DFT results

TASK on r2SCAN geometries run on GaAlAs₂ (space group P-4m2) in which O replaces 1.56% of the As atoms (3.4×10²⁰ cm⁻³), ordered alloy, periodic array of neutral dopants, at the undoped r2SCAN lattice, site symmetry mm2, no spin-orbit coupling (remark: not checked against measurements; another form is close in energy, and other methods may prefer it) finished: theoretical ⟨E_IB⟩ − E_V of the lowest majority-spin gap impurity band = 0.91 eV, theoretical E_min(IB, majority spin) − E_VBM for the lowest in-gap impurity band = 0.68 eV, theoretical top of the lowest impurity band in the majority-spin channel in the band gap, measured from the valence band maximum = 1.00 eV, electron filling of the lowest-lying majority-spin impurity band within the bandgap = 100 %, share on O of the lowest majority-spin impurity band in the gap = 8 %, O-neighbor fraction of the lowest majority-spin IB in the gap = 43 %
ωB97M(2) with measured sublimation enthalpies run on reaction NiCp(NO)(g) + HCHO(g) → Ni(s) + 5/2 C2H2(g) + CO(g) + H2(g) + NO(g) (remark: the same calculation in ωB97M-V missed its lab check) finished: Δ_rH(298 K) = 5.94 eV